Computed values

## hydroxylated (0001) surface of α-Al2O3 at a bridging OH coverage of 15.3 nm⁻², band of the bend of CH bonded to two C and Hf (the 2nd highest in wavenumber of 8 such; one mode per cell) at the reacting site after the step O-H* + Hf(MeCp)2Me(OMe) → O-Hf(MeCp)2(OMe)* + CH4, cell area 1.4 nm²
GGA-PBEsol results
remark: not checked against measurements; the product may have lower forms; rough, from few k-points
IIR per cell (in-plane, x + y): 1.5 km/mol

## amorphous SiO2 with 4.1 OH per nm², band of the antisymmetric deformation of CH3 bonded to Si (6 modes per cell) at the reacting site after the step O-H* + SiMe3(OEt) → O-SiMe3* + EtOH, 1.5 nm² cell
GGA-PBEsol results
remark: not checked against measurements; one small patch, and a learned potential made the glass; the product may have lower forms; rough, from few k-points
IIR per cell (in-plane, x + y): 17 km/mol

## NH2/H-terminated AlN(10-10) (one NH2 on each surface Al, one H on each surface N), band of the symmetric C-H stretch of CH3 bonded to N (one mode per cell) at the reacting site after the step N-H* + Hf(NEtMe)4 → N-Hf(NEtMe)3* + HNEtMe, cell area 0.9 nm²
GGA-PBEsol results
remark: not checked against measurements; the product may have lower forms; rough, from few k-points
IIR per cell (in-plane, x + y): 41 km/mol

## β-phase Si3N4 (0001) surface with areal densities of 6.0 NH2/nm² and 6.0 NH/nm², band of the N-H stretch of hydrogen-bonded NH2 bonded to Hf and Si (one mode per cell) at the reacting site after the step N-HfCl3* + NH3 → N-HfCl2(NH2)* + HCl (earlier: HfCl4 binds at N-H and loses Cl as HCl), cell area 1.5 nm²
r²SCAN+rVV10 results
remark: not checked against measurements; the product may have lower forms
IR intensity per cell with the field normal to the surface: 19 km/mol

## Si(100)-2×1 saturated with one NH2 and one H per dimer (NH2 groups aligned on one side of the row), band of the antisymmetric N-H stretch of weakly hydrogen-bonded NH2 bonded to Si (one mode per cell) at the reacting site after the step N-H* + SiMe3(NMe2) → N-SiMe3* + HNMe2, cell area 1.2 nm²
rev-vdW-DF2 results
remark: not checked against measurements; the product may have lower forms
IR intensity per cell with the field normal to the surface: 5.1 km/mol

## hydroxylated m-ZrO2(-111) with 2.3 terminal OH, 2.3 bridging OH and 2.3 adsorbed H2O per nm², band of the O-H stretch of hydrogen-bonded OH bonded to two Zr (3 modes per cell), cell area 1.3 nm²
r²SCAN+rVV10 results
remark: not checked against measurements
IR intensity per cell with the field normal to the surface: 43 km/mol

## Ge(100)-2×1 saturated with one OH and one H per dimer (OH groups aligned on one side of the row), band of the O-H stretch of OH bonded to Ge (the lower in wavenumber of 2 such; one mode per cell) at the reacting site after the step O-H* + HfCl4 → O-HfCl3* + HCl, cell area 1.3 nm²
GGA-PBEsol results
remark: not checked against measurements; the product may have lower forms; rough, from few k-points
IIR per cell (in-plane, x + y): 780 km/mol

## Ru(0001) with no preadsorbed species, band of the skeletal bend at C bonded to two C and N (mixed with the skeletal bend at CH bonded to two C and Ru; the highest in wavenumber of 3 such; one mode per cell) at the reacting site after the step aniline → NHPh* + H* (aniline dissociates at a bond to H), cell area 1.0 nm²
r²SCAN+rVV10 results
remark: not checked against measurements; the product may have lower forms
IR intensity per cell with the field normal to the surface: 0.0 km/mol